## Ti₂Mo₂N₃ (R-3m)
a learned potential, on a structure that the potential relaxed and DFT didn't results
mean atomic volume of the structure optimised with a machine-learned potential and not with DFT: 10.56 A^3/atom
energy of formation ΔEf from a machine-learned interatomic potential at the geometry optimized with that potential rather than DFT: -1.072 eV per atom
ΔE_MLIP vs. competing phases (MLIP-relaxed, not DFT-relaxed): 85 meV per atom

## TiMo2N4 (Pnnm)
a learned potential, on a structure that the potential relaxed and DFT didn't results
mean atomic volume of the structure optimised with a machine-learned potential and not with DFT: 10.32 A^3/atom
energy of formation ΔEf from a machine-learned interatomic potential at the geometry optimized with that potential rather than DFT: -0.845 eV per atom
ΔE_MLIP vs. competing phases (MLIP-relaxed, not DFT-relaxed): -43 meV per atom

## Zr₃TaTc₄C₄ (P2)
a learned potential, on a structure that the potential relaxed and DFT didn't results
mean atomic volume of the structure optimised with a machine-learned potential and not with DFT: 13.07 A^3/atom
energy of formation ΔEf from a machine-learned interatomic potential at the geometry optimized with that potential rather than DFT: -0.590 eV per atom
ΔE_MLIP vs. competing phases (MLIP-relaxed, not DFT-relaxed): 75 meV per atom

## CsFeAuCrV₂O₉ (P2₁/m)
a learned potential, on a structure that the potential relaxed and DFT didn't results
mean atomic volume of the structure optimised with a machine-learned potential and not with DFT: 14.85 A^3/atom
energy of formation ΔEf from a machine-learned interatomic potential at the geometry optimized with that potential rather than DFT: -2.006 eV per atom
ΔE_MLIP vs. competing phases (MLIP-relaxed, not DFT-relaxed): 79 meV per atom

## Cs₄TiO₄ (P-42₁c)
a learned potential, on a structure that the potential relaxed and DFT didn't results
mean atomic volume of the structure optimised with a machine-learned potential and not with DFT: 24.72 A^3/atom
energy of formation ΔEf from a machine-learned interatomic potential at the geometry optimized with that potential rather than DFT: -2.193 eV per atom
ΔE_MLIP vs. competing phases (MLIP-relaxed, not DFT-relaxed): 47 meV per atom

## VPdP (Pnma)
a learned potential, on a structure that the potential relaxed and DFT didn't results
mean atomic volume of the structure optimised with a machine-learned potential and not with DFT: 13.51 A^3/atom
energy of formation ΔEf from a machine-learned interatomic potential at the geometry optimized with that potential rather than DFT: -0.610 eV per atom
ΔE_MLIP vs. competing phases (MLIP-relaxed, not DFT-relaxed): 110 meV per atom

## TiFe₄Si₃ (R-3m)
a learned potential, on a structure that the potential relaxed and DFT didn't results
mean atomic volume of the structure optimised with a machine-learned potential and not with DFT: 10.85 A^3/atom
energy of formation ΔEf from a machine-learned interatomic potential at the geometry optimized with that potential rather than DFT: -0.482 eV per atom
ΔE_MLIP vs. competing phases (MLIP-relaxed, not DFT-relaxed): 11 meV per atom

## RuSi (Pnma)
a learned potential, on a structure that the potential relaxed and DFT didn't results
mean atomic volume of the structure optimised with a machine-learned potential and not with DFT: 13.28 A^3/atom
energy of formation ΔEf from a machine-learned interatomic potential at the geometry optimized with that potential rather than DFT: -0.567 eV per atom
ΔE_MLIP vs. competing phases (MLIP-relaxed, not DFT-relaxed): 87 meV per atom
observed: RuSi (phase not stated): formation enthalpy = -67 kJ/mol (298 K)

## V₂GeS (P6₃/mmc)
a learned potential, on a structure that the potential relaxed and DFT didn't results
mean atomic volume of the structure optimised with a machine-learned potential and not with DFT: 14.54 A^3/atom
energy of formation ΔEf from a machine-learned interatomic potential at the geometry optimized with that potential rather than DFT: -0.474 eV per atom
ΔE_MLIP vs. competing phases (MLIP-relaxed, not DFT-relaxed): 247 meV per atom

## CaFeSi₄ (Cmcm)
a learned potential, on a structure that the potential relaxed and DFT didn't results
mean atomic volume of the structure optimised with a machine-learned potential and not with DFT: 17.32 A^3/atom
energy of formation ΔEf from a machine-learned interatomic potential at the geometry optimized with that potential rather than DFT: -0.105 eV per atom
ΔE_MLIP vs. competing phases (MLIP-relaxed, not DFT-relaxed): 254 meV per atom